Calculated properties

Calculations on CO* on Si-terminated NiSi$_2$(111) precovered with 10.4 Si*/nm² (slab cell with a surface area of 1.15 nm²) with rev-vdW-DF2 yield a net charge of the adsorbed species by Bader analysis of -0.14 e, a ΔWF on adsorption of 0.02 eV and a highest-frequency harmonic mode of the adsorbate of 2009 cm⁻¹.

With r2SCAN, we obtain for an O atom (bonded to 1 Ga and 2 Zn; 3.00 Å from the defect) at interstitial H (charge -1; as a hydroxyl; nearest metals Ga at 2.5 Å, Zn at 2.5 Å, Zn at 2.5 Å, Ga at 3.0 Å and Ga at 3.0 Å) in amorphous Ga-Zn oxide (Ga:Zn = 2:1) (remark: not checked against measurements; a learned potential made the glass; metals trap two of the electrons; includes a lasting rearrangement of the glass; without the cell's charged background, about 0.2 eV higher per unit of positive charge; with the core hole its sign may differ) an initial-state O 1s core-level binding energy shift relative to the O average in the defect-free film of -0.63 eV and a defect-induced initial-state shift in the O 1s binding energy of the same atom of -0.25 eV.